Formula, Space group, System, Theory, Density of states within about 0.4 eV of the Fermi level [states/eV per atom]
PtNi3Ge2Si2, Pm, "neutral Si-on-Ni antisite (site 1 of 3), 32-atom cell", DFT (r2SCAN), 0.336